DFT-PBEsol run on TaMoS4, sheet finished: lattice parameter a = 3.234 angstrom, ⟨d_NN⟩ = 2.414 angstrom, distance between the outermost atomic planes = 3.110 angstrom, mean interatomic distance between molybdenum and its 6 nearest neighbouring atoms = 2.410 angstrom, mean interatomic distance between tantalum and its 6 nearest neighbouring atoms = 2.439 angstrom
DFT-r2SCAN run on YSc4N5 (I4/m) finished: lattice parameter a = 7.258 angstrom, c lattice constant = 4.609 angstrom, volumetric mass density = 4.634 g/cm^3, ⟨d_NN⟩ = 2.230 angstrom, min. internuclear distance = 2.211 angstrom
rVV10 run on monoclinic ordered GeS₀.₂₅Se₀.₇₅ (Pm, No. 6) finished: lattice parameter a = 4.493 angstrom, unit cell dimension b = 3.890 angstrom, c lattice constant = 11.11 angstrom, volumetric mass density = 4.785 g/cm^3, ⟨d_NN⟩ = 2.570 angstrom, β (conventional cell) = 90.46 °
DFT-PBE run on triclinic Zr₃CN₂ (P-1, No. 2) finished: lattice parameter a = 3.278 angstrom, unit cell dimension b = 5.682 angstrom, c lattice constant = 8.662 angstrom
PBE+D3(BJ) run on hexagonal ordered W₀.₅Mo₀.₅SSe (P-6m2, No. 187) finished: lattice parameter a = 3.214 angstrom, c lattice constant = 12.41 angstrom
DFT-PBEsol run on Cu finished: lattice parameter a = 3.579 angstrom; vs expt.: a = 3.61 Å (fcc, 298 K)
DFT-PBEsol run on rhombohedral CoNiSi₄ (R-3m, No. 166), Pt_Ni defect, 1 in every 4 substituted finished: lattice parameter a = 3.804 angstrom, c lattice constant = 18.70 angstrom, avg. dopant–NN distance (8 neighbors) = 2.443 angstrom, relative variation of the volume per atom = 2.892 %
DFT-PBEsol run on orthorhombic PtSi (Pnma, No. 62), Pd_Pt defect, doped with 25% palladium and biaxially strained by -2% in the (001) plane finished: lattice parameter a = 5.473 angstrom, unit cell dimension b = 3.535 angstrom, c lattice constant = 6.031 angstrom, avg. dopant–NN distance (10 neighbors) = 2.644 angstrom, relative variation of the volume per atom = -0.053 %
PBE+D3(BJ) run on trigonal ordered Ta₀.₅Nb₀.₅S₀.₅Se₁.₅ (P3m1, No. 156) finished: lattice parameter a = 3.395 angstrom, c lattice constant = 24.36 angstrom
DFT-PBEsol run on tetragonal ordered AlP₀.₅Sb₀.₅ (P-4m2, No. 115), Zn_Al defect, 1 in every 16 substituted finished: lattice parameter a = 4.064 angstrom, c lattice constant = 5.900 angstrom, avg. dopant–NN distance (4 neighbors) = 2.496 angstrom, relative variation of the volume per atom = -0.507 %
DFT-PBEsol run on Ruddlesden-Popper Ba₂SnO₄ finished: lattice parameter a = 4.163 angstrom, c lattice constant = 13.27 angstrom, volumetric mass density = 6.603 g/cm^3, ⟨d_NN⟩ = 2.234 angstrom, min. internuclear distance = 2.073 angstrom; vs expt.: a = 4.14, c = 13.295 Å (K2MgF4 type); Ba2SnO4 (I4/mmm): density 6.4 g/cm³ (nanostructure, experimental, nanocrystalline powder, hydrostatic in toluene)
DFT-PBEsol run on monoclinic SnPb₂Se₂Te (C2/m, No. 12), Sb_Sn defect, 1 in every 5 substituted finished: lattice parameter a = 7.547 angstrom, unit cell dimension b = 13.09 angstrom, c lattice constant = 4.349 angstrom, avg. dopant–NN distance (6 neighbors) = 2.955 angstrom, relative variation of the volume per atom = 0.754 %
rev-vdW-DF2 run on triclinic PtPdSe₂S₂ (P-1, No. 2), Br_Se defect (next to 2 Pt and 1 Se), 25% Br substitution finished: lattice parameter a = 5.546 angstrom, unit cell dimension b = 5.705 angstrom, c lattice constant = 8.185 angstrom, avg. dopant–NN distance (3 neighbors) = 2.738 angstrom, relative variation of the volume per atom = 1.494 %
DFT-r2SCAN run on CeMg2Si2-type BaPd₂As₂ finished: lattice parameter a = 4.375 angstrom, c lattice constant = 5.814 angstrom; vs expt.: a = 4.346, c = 5.758 Å (CeMg2Si2 type)
DFT-PBEsol run on rhombohedral TiNbRu₄Al₂ (R-3m, No. 166) finished: lattice parameter a = 4.298 angstrom, c lattice constant = 21.04 angstrom, volumetric mass density = 8.868 g/cm^3, ⟨d_NN⟩ = 2.610 angstrom, min. internuclear distance = 2.594 angstrom
DFT-PBEsol run on orthorhombic ordered In₀.₅Ga₀.₅S (Pmn2₁, No. 31) finished: lattice parameter a = 3.772 angstrom, unit cell dimension b = 4.467 angstrom, c lattice constant = 10.14 angstrom
PBE+D3(BJ) run on Sb3TeSe2 (P-3m1) finished: lattice parameter a = 4.166 angstrom, c lattice constant = 22.42 angstrom
DFT-PBE run on trigonal ordered Cd₀.₅Zn₀.₅S₀.₅Se₀.₅ (P3m1, No. 156), In_Zn defect (next to 4 S), 12.5% In substitution finished: lattice parameter a = 4.159 angstrom, c lattice constant = 13.60 angstrom, avg. dopant–NN distance (4 neighbors) = 2.657 angstrom, relative variation of the volume per atom = 2.642 %
r2SCAN+D3(BJ) run on monoclinic W₂MoS₄Se₂ (Cm, No. 8) finished: lattice parameter a = 15.66 angstrom, unit cell dimension b = 3.217 angstrom, c lattice constant = 7.308 angstrom, volumetric mass density = 7.358 g/cm^3, ⟨d_NN⟩ = 2.426 angstrom, β (conventional cell) = 113.2 °
DFT-PBE run on ordered Al₀.₇₅Ga₀.₂₅Se, 2D sheet finished: lattice parameter a = 3.789 angstrom, unit cell dimension b = 6.563 angstrom, ⟨d_NN⟩ = 2.468 angstrom, distance between the outermost atomic planes = 4.907 angstrom, mean interatomic distance between aluminum and its 4 nearest neighbouring atoms = 2.494 angstrom
DFT-PBEsol run on tetragonal WGeSi (P4/nmm, No. 129) finished: lattice parameter a = 3.251 angstrom, c lattice constant = 8.018 angstrom
DFT-PBE run on monoclinic ordered Cd₀.₆Zn₀.₄S₀.₄Se₀.₆ (Cm, No. 8) finished: lattice parameter a = 21.55 angstrom, unit cell dimension b = 4.163 angstrom, c lattice constant = 5.932 angstrom, volumetric mass density = 4.986 g/cm^3, ⟨d_NN⟩ = 2.466 angstrom, β (conventional cell) = 105.7 °
DFT-PBE run on hexagonal WSn₂ (P6₂22, No. 180), Sb_Sn defect, 5.56% Sb substitution finished: lattice parameter a = 5.250 angstrom, c lattice constant = 7.551 angstrom, avg. dopant–NN distance (10 neighbors) = 2.989 angstrom, relative variation of the volume per atom = 0.507 %
DFT-PBE run on tetragonal B₂NAs (P-4m2, No. 115), S_As defect, 25% S substitution finished: lattice parameter a = 2.976 angstrom, c lattice constant = 4.266 angstrom, avg. dopant–NN distance (4 neighbors) = 1.974 angstrom, relative variation of the volume per atom = -2.349 %